Simulation summary

HSE06 hybrid DFT predicts that Mn substituting for Mo in Ti2MoPd in P4/mmm (1 in 8) has a D(E) averaged from about 0.4 eV below to about 0.4 eV above EF of 0.464 states/eV per atom.
DFT (PBEsol) predicts that neutral antisite scandium on the germanium sublattice in ScCoNiGe2 in I-4m2, tetragonal (25-atom supercell, referenced to the pure elements) has a formation energy of 1.78 eV.
r2SCAN meta-GGA predicts that the (11-20) face of CuSnSb in P3m1, trigonal (10.1 Å thick film) has a D(E) averaged from about 0.2 eV below to about 0.2 eV above EF of 0.333 states/eV per atom.
TASK predicts that InGa2Te2Se in Cm, monoclinic has an effective mass of electrons of 0.34 m_e.
DFT (PBEsol) gives the (100) surface of ScCoH3 in Cmcm (3.4 Å film) an electron affinity χ of 2.67 eV.
HSE06 hybrid DFT predicts that the (1 0 1) face of SrSc2In3 in P4/mmm, tetragonal (3.5 Å thick film) has a theoretical E_gap of 0.00 eV.
vdW-DF2 predicts that bromine on the iodine site (site 2 of 3) in ZrI2Cl in Amm2, orthorhombic (1 out of 16) has a theoretical widest gap in the density of states around EF of 0.714 eV and a theoretical occupied-unoccupied gap of 0.152 eV.
MS0 predicts that a (100) film of Sc3SiN (about 9 Å thick, orientation given in the ordered crystal's axes, with gallium in place of the outermost scandium) has a WF of 3.98 eV.
r2SCAN meta-GGA gives nickel on the germanium site (site 1 of 3) in La2Zn3AlGe4 in C222, orthorhombic (1 out of 12) an a of 6.251 Å, a cell parameter along the b axis of 6.242 Å, a lattice parameter c of 10.14 Å, an average bond length at the dopant site (4 nearest neighbors) of 2.434 Å and a relative change in volume per atom of -2.235 %.
PBEsol+DMFT gives LaRh3Ga2 in P6/mmm, hexagonal a largest local d moment surviving at long times in the paramagnet of 0.038 μ_B and a maximum short-time (τ = 0) d-shell moment of 1.192 μ_B.
HSE06 hybrid DFT predicts that body-centered tetragonal Ga has a D(E) averaged from about 0.4 eV below to about 0.4 eV above EF of 0.350 states/eV per atom.
DFT (PBEsol) predicts that a neutral aluminum vacancy (site 3 of 4) in ScHf3Al8 in P3m1, trigonal (simulation box of 36 atoms) has a D(E) averaged from about 0.4 eV below to about 0.4 eV above EF of 0.535 states/eV per atom.